Simulation summary

We ran DFT (r2SCAN) on an O atom (bonded to 2 In and 1 Ga; 2.43 Å from the defect) at an O vacancy (charge +2; the missing O was bonded to 2 In and 1 Zn; nearest metals In at 2.2 Å, Zn at 2.5 Å, Ga at 2.9 Å, In at 3.4 Å and Zn at 3.5 Å) in a-InGaZnO4 obtained at a quenching rate of 3 K ps⁻¹ (remark: such values missed their lab check; a learned potential made the glass) and found that its ¹⁷O C_Q is 4.50 MHz and its quadrupolar asymmetry parameter η_Q is 0.59.